DFT results

Q: What does transition-state theory on r2SCAN+rVV10 give for the reaction O-H* + (O)2HfCl2* → (O)3HfCl* + HCl (later ligand exchange; following O-H* + HfCl4 → O-HfCl3* + HCl and then O-H* + O-HfCl3* → (O)2HfCl2* + HCl; the grafted Hf is bonded to two O and one OH of the surface) on a-SiO2 surface, OH coverage 4.1 nm⁻² (cell cross-section 1.45 nm² parallel to the surface) (remark: this method missed its lab check on barriers; one patch of a glass that a learned potential made; the products lie above the transition state)?
A: The common logarithm of the reaction rate constant over the barrier (s⁻¹) at T = 100 °C is 1.5, the common logarithm of the reaction rate constant over the barrier (s⁻¹) at T = 200 °C is 4.0, the common logarithm of the reaction rate constant over the barrier (s⁻¹) at T = 300 °C is 5.7 and the common logarithm of the reaction rate constant over the barrier (s⁻¹) at T = 400 °C is 6.8.

Q: What does transition-state theory on rev-vdW-DF2//r2SCAN+rVV10 give for the etch step (*Si)Si(OH)3 + H2O(g) + H2O(g) → *SiH + H2O(g) + Si(OH)4(g) (H2O breaking the last Si-Si back bond, with a second H2O as the proton's relay; once the site has reacted with 2 H2O) on (2×1) Si0.5Ge0.5(100) with one hydrogen atom chemisorbed on each atom of the surface dimers (Si site with initial bond lengths Si–O 1.63, 1.64, 1.65 Å and Si–Si 2.36 Å, 2.36 Å bond cleaved, 1.22 nm² cell) (remark: r2SCAN+rVV10 missed its lab check on barriers; one random arrangement of the alloy)?
A: The log₁₀ of the surface reaction rate constant k (s⁻¹) from the adsorbed state at 25 °C is -4.0, the log₁₀ of the surface reaction rate constant k (s⁻¹) from the adsorbed state at 250 °C is 3.0 and the log₁₀ of the surface reaction rate constant k (s⁻¹) from the adsorbed state at 600 °C is 6.7.

Q: What does transition-state theory on ωB97M-V//r2SCAN+rVV10 with a CCSD(T) cluster correction give for the reaction BCl3(g) + H* → BCl2* + HCl(g) (exchange with a surface group; the two bonds swap partners) at a surface Si atom that is rebonded to a step on hydrogen-covered silicon (001)-2×1 surface containing rebonded SB steps (cell cross-section 4.73 nm² parallel to the surface) (remark: not checked against measurements)?
A: The log10 k (s⁻¹) for barrier crossing from the adsorbed state, 800 °C is 4.8 and the log10 k (s⁻¹) for barrier crossing from the adsorbed state, 1000 °C is 6.0.